Calculated properties

We ran r²SCAN on NaPb3S4 in Pm-3m and found that its theoretical density is 6.52 g cm⁻³, its E_coh is 3.39 eV/atom and its N(EF) is 0.376 per eV per atom.
When CdNaP in Pnma, no. 62 is calculated with a calculation of effective masses (r2SCAN on HSE06+D3's structure, without spin-orbit coupling), the smallest principal effective mass of holes is 0.41 m_e, the mh* along the heaviest direction is 0.94 m_e, the vertical energy spacing from the valence band edge to the next band below is 0.02 eV, the smallest vertical gap to the next band up among states near the conduction band edge is 0.19 eV, the closest approach in energy of the top valence band to the next lower band around the VBM is 0.00 eV and the direction-averaged effective mass of electrons or holes, whichever is heavier (r2SCAN) is 0.65 m_e.
When CrInTe3 in R3c, no. 161 is calculated with r2SCAN+rVV10, the magnetization M is 0.6 Bohr magnetons per atom.
We ran r2SCAN+rVV10 on ZnLi2S2 in P-4m2, no. 115 and found that its magnetization M is 0.0 Bohr magnetons per atom.
When Cu3CsTe3 in Pm-3n, no. 223 is calculated with r2SCAN+rVV10, the ΔEf is -0.4 eV/atom.
When B-tantalum pentoxide in C2/c, no. 15 is calculated with DD-r2SCANH with spin-orbit coupling, the calculated band gap is 5.3 eV. As measured, Ta2O5 (phase not stated) has a band gap of 3.9 eV.
We ran r²SCAN on GaSeCl in Pca21, no. 29 and found that its average electron effective mass is 0.44 m_e.
We ran HSE06 on InZn2Si2As5 in C2221, no. 20 and found that its calculated Eg^dir is 1.71 eV.